compound; symmetry; case; method; result
wurtzite-stannite Cu2MgSiS4; -; Sb_Si center, on 1 of 4 sublattice sites; DFT (PBEsol); substitutional energy 2.6 eV
Ag6Nb2Ta; R-3m, rhombohedral; -; PET-OMat-S (machine-learned potential); atomic volume 18 Å³ per atom